DFT results

Compound, System, Method, Total Bader charge of the cluster [e], net spin magnetization of the cluster by Hirshfeld partitioning [μ_B]
a 5-atom Mo cluster on bare α-MoO3(010), lowest flat-lying form, r2SCAN+rVV10, 6.41, 1.0